- MnIrSn [F-43m]: r2SCAN ρ 10.52 g cm⁻³, cohesive energy (E_coh) 4.87 eV per atom, DOS at the Fermi level 0.42 per eV per atom
- Rb2NaNiO3 [Amm2]: r2SCAN largest atomic magnetic moment 1.67 μB, magnetization 0.00 T, energy by which FM order is favored over the best competing order -17 meV per magnetic atom
- La4Cu3RuO12 [P-1]: r2SCAN volume per atom 12.1 Å^3/atom
- CsTiF4 [P4/nmm]: r²SCAN+U largest atomic magnetic moment 0.69 μB, magnetization 0.00 T, energy by which FM order is favored over the best competing order -17 meV per magnetic atom